First-principles data

RPBE//rev-vdW-DF2 predicts that CH2CH2OH adsorbed on Ru(0001) precovered with 1.9 (EtCp) per nm² (1.59 nm² cell) (remark: the same calculation in rev-vdW-DF2 missed its lab check on clean surfaces; the clean surface's cell may differ in width) has a change in adsorbate binding energy from the clean surface (positive = weakened, negative = strengthened) of 0.34 eV.
r²SCAN+rVV10//rev-vdW-DF2 gives molybdenum dichloride dioxide (Cc) (remark: not checked against measurements; has imaginary modes) a ΔE<sub>f</sub> (from solid Mo and O₂ gas and Cl₂ gas) of -1.7 eV atom⁻¹.
ωB97M-V//ωB97X-D3(BJ) predicts that gaseous Mo(OMe)⁺ (cation of: methoxomolybdenum) has a GS spin multiplicity of 5.
r²SCAN+rVV10 gives polar orthorhombic (Pca21) Hf0.5Zr0.5O2 with uncompensated vacancies on 1.56% of the O sites ((001) film at 0% biaxial strain, one quasi-random Hf16Zr16O63 cell) (remark: not checked against measurements) a calculated band-gap energy (counting any defect levels) of 1.8 eV.
RPA+rSE@PBEsol//r²SCAN+rVV10 gives SiMe3Cl adsorbed on bare α-Al2O3(0001) (not dissociated, surface concentration 0.73E14 cm-2) (remark: not checked against measurements; at best metastable, as a reacted form is lower in r2SCAN+rVV10) an adsorbate binding energy E<sub>b</sub> (more negative = stronger binding) of -1.04 eV.
RPBE//rev-vdW-DF2 gives the elementary step SiClI<sub>3</sub>* + * → SiI<sub>3</sub>* + Cl* on NiSi<sub>2</sub>(111) with Si termination (remark: not checked against measurements) a reaction energy with each species adsorbed separately of -1.08 eV.
r²SCAN+rVV10//rev-vdW-DF2 predicts that CH<sub>2</sub>NH<sub>2</sub>(ads) → CH<sub>2</sub>NH(ads) + H(ads) on CoAl(110) with mixed Al/Co termination (remark: the same calculation in rev-vdW-DF2 missed its lab check; the slab's lower magnetic state isn't used) has an E<sub>TS</sub> − E<sub>IS</sub>, with the adsorbed reactant as initial state of 0.80 eV.
r²SCAN with half a core hole predicts that an O atom (neighbours Ga at 1.84 Å (which has 4 O), Zn at 2.04 Å (5 O), In at 2.13 Å (6 O)) in InGaZnO<sub>4</sub> in the amorphous phase (pristine, quenched model 8, 1 eV broadening, energies calibrated against the measured ZnO peak) (remark: not checked against measurements; a learned potential made the glass) has an oxygen K-edge photoabsorption cross section at peak 1 of 2 of 1.10 Mb and an absolute height of the 2nd of 2 peaks in the oxygen K-edge absorption spectrum of 0.82 Mb.
optB88-vdW//rev-vdW-DF2 predicts that the dissociation of adsorbed HCHO into adsorbed HCO and H on Rh(211) (remark: not checked against measurements) has a reaction energy with each species adsorbed separately of -0.31 eV.
optB88-vdW//r²SCAN+rVV10 predicts that an inhibitor layer of pinacolborane (bound by HBpin + H* → BC6H12O2* + H2) on amorphous SiO<sub>2</sub> surface bearing 4.1 OH groups per nm² (lateral cell area: 1.45 nm²) (remark: r2SCAN+rVV10 missed its lab check on layers' densities and losses; one patch of a glass that a learned potential made; sensitive to the site; the slab has a lower form; this layer may not form) has a saturation coverage θ<sub>sat</sub> (filled until no sites remain or further molecules gain over 1.0 eV less than the first) of 2.8 molecules per nm².
r²SCAN+rVV10 predicts that the reaction aniline → C6H7N(H)* (in which the surface's O-H bond parts, with what it took from the surface in brackets) on model native oxide of W: a-WO<sub>3</sub>, 4.1 OH nm⁻² (lateral cell area: 1.46 nm²) (remark: one patch of a glass that a learned potential made) has a N-H distance of the bond formed in the reaction, in the product geometry of 1.06 Å.
r2SCAN gives tetragonal (P42/nmc) ZrO<sub>2</sub> doped with 12.5 at.% Ti (cation basis) (polar-phase (001) in-plane lattice, ε<sub>∥</sub> = 0%, this phase in its lowest-energy epitaxial orientation, single quasirandom Zr<sub>28</sub>Ti<sub>4</sub>O<sub>64</sub> supercell) (remark: not checked against measurements; the tetragonal cell is distorted, and is tetragonal only on average) a calculated band-gap energy (counting any defect levels) of 3.7 eV.
r2SCAN predicts that an In atom (bonded to 6 O at 2.09 to 2.22 Å) in non-crystalline In–Ga–Zn oxide with [In]:[Ga]:[Zn] = 3:1:2 (non-defective cell, melt-quench realization 2) (remark: such values missed their lab check, which had only other elements; a learned potential made the glass) has a ¹¹⁵In NMR quadrupolar coupling parameter C_Q of -143 MHz and an asymmetry η<sub>Q</sub> of the quadrupole coupling tensor of 0.35.
ωB97X-D3(BJ) gives gaseous SnCl4(OMe2)⁻ (doublet, in loosely held pieces, anion of: tetrachloro(dimethyl ether)tin) a closest Sn-Cl distance of 2.396 Å and a Sn–O interatomic distance of 2.910 Å.
CCSD(T)//ωB97X-D3(BJ) predicts that the gas-phase bond fission of SiH<sub>3</sub>SiH yielding Si(SiH<sub>3</sub>) + H (remark: not checked against measurements) has a D_0 of 3.19 eV.
r2SCAN gives O vacancy with added F near the amorphous Al<sub>2</sub>O<sub>3</sub>/amorphous InGaZnO<sub>4</sub> interface (d<sub>int</sub> = 2.0 Å (in a-Al<sub>2</sub>O<sub>3</sub>, from interface #1)) (remark: one site in one model; a lower structure may be missing; not checked against measurements) a binding energy (positive if bound) relative to interstitial F 4.2 Å into the amorphous Al<sub>2</sub>O<sub>3</sub>, Fermi level at the VBM of amorphous InGaZnO<sub>4</sub> of 2.21 eV, a binding energy (positive if bound) relative to interstitial F 4.2 Å into the amorphous Al<sub>2</sub>O<sub>3</sub>, Fermi level at mid-gap of amorphous InGaZnO<sub>4</sub> of 2.21 eV and a binding energy versus interstitial F 4.2 Å into amorphous Al<sub>2</sub>O<sub>3</sub>, positive if bound, n-type limit with E<sub>F</sub> at the a-InGaZnO<sub>4</sub> CBM of 2.21 eV.
r²SCAN on r²SCAN+rVV10 geometries predicts that a free-standing (-111) slab of monoclinic (P21/c) Hf<sub>0.5</sub>Zr<sub>0.5</sub>O<sub>2</sub> with 5 cation layers (ordered in alternate Hf and Zr planes, 2×1 simulation cell, zero adsorbate coverage) (remark: not checked against measurements) has a specific surface energy (mean of both faces) of 1.2 J/m², a relative energy ΔE referenced to monoclinic P21/c bulk of 328.5 meV per cation and an absolute vacuum-level difference between the two surfaces of 0.00 eV.
ωB97X-D3(BJ) predicts that gaseous HfH⁺ (singlet, cation of: hafnium monohydride) has an E<sub>ZPE</sub> of 0.118 eV and a vibrational constant ω<sub>e</sub> of 1903 cm^-1.
rev-vdW-DF2 gives CH<sub>4</sub>(ads) → CH<sub>3</sub>(ads) + H(ads) on NiSi(111) with mixed Ni/Si termination (remark: not checked against measurements) a reaction energy with each species adsorbed separately of -0.91 eV.
r²SCAN ΔSCF on r²SCAN+rVV10 geometries gives a Si atom (in C6H19N3Si; bonded to 3 N, and to O of the surface) of reacted SiH(NMe2)3 (rearranged) on Ir(111) slab with a p(2×2) array of O adatoms in threefold fcc positions (¼ monolayer) (adsorbed at an areal density of 0.98/nm²) (remark: not checked against measurements; other products may be lower; the hole is probably overscreened in this small cell) a core-level Si 2p3/2 binding-energy shift (relative to Si bonded to H and 3 N in gaseous SiH(NMe2)3, after adding the adsorbate-free surface's work function) of 1.51 eV and a final-state (screening) part of the Si 2p3/2 shift (relative to Si bonded to H and 3 N in gaseous SiH(NMe2)3, after adding the adsorbate-free surface's work function) of -1.81 eV.
DD-PBE0 on HSE06 geometries predicts that the (V<sub>Ga</sub>–F<sub>i</sub>) defect complex in gallium nitride (charge -1, spin 1/2, about C1 symmetry, nucleus: Ga with 4 N at 1.93 to 1.95 Å, 1.93 Å from the atom with the most spin) (remark: the isotropic part lacks core polarization) has an isotropic hyperfine parameter a(⁶⁹Ga) of -91.3 MHz and a ⁶⁹Ga anisotropic hyperfine parameter b (A∥ = a + 2b) of 3.24 MHz.
B2GP-PLYP-D3(BJ)//ωB97X-D3(BJ) predicts that the gas-phase dissociative ionization e⁻ + NMe2Pr → CH2NMe2 + C2H5⁺ + 2 e⁻ (parent molecule: N,N-dimethylpropylamine) (remark: this method's mean absolute error is over its lab check's limit) has an E<sub>th</sub> (thermochemical, 0 K) of 11.33 eV.
RPBE//rev-vdW-DF2 predicts that atomic fluorine adsorbed as a layer on Si/Ti-terminated Ti<sub>5</sub>Si<sub>3</sub>(0001) (simulation cell of 1.44 nm² in the surface plane) (remark: not checked against measurements; the surface itself rearranges; its magnetic state may differ from rev-vdW-DF2's) has an average formation energy per adsorbate with respect to F<sub>2</sub> gas, 14.6 adsorbates/nm² of -3.57 eV.
rev-vdW-DF2 gives the dissociative step AlH → Al + H with all species adsorbed on Al/Ir-terminated IrAl(110) (remark: this method puts whole depositions too far uphill) a reaction energy with each species adsorbed separately of -0.11 eV.